{"compound": "barium niobium titanium oxide (Ba3Nb2TiO9)", "space_group": "P-3m1, trigonal", "system": "neutral Ba-site vacancy (V_{Ba}) (site 1 of 2), 30-atom cell, chemical potentials of the pure elements", "method": "r2SCAN-L", "remark": "doubtful: it includes the strain energy of another functional's geometry", "ΔEf [eV]": 3.63}
{"compound": "ZrPt6Cu", "space_group": "P4/mmm", "system": "neutral Pt-on-Zr antisite, 32-atom cell, from the pure elements", "method": "PBEsol", "ΔEf [eV]": 4.62}
{"compound": "In7GaSe6S2", "space_group": "P1", "system": "neutral In vacancy (site 4 of 7), 32-atom cell, from the pure elements", "method": "LDA", "remark": "doubtful: it includes the strain energy of another functional's geometry", "ΔEf [eV]": 2.44}
{"compound": "manganese platinum nitride (Mn3PtN)", "space_group": "P-4m2, tetragonal", "system": "neutral O interstitial (O_{i}), 40-atom cell, chemical potentials of the pure elements", "method": "r2SCAN", "ΔEf [eV]": -0.64}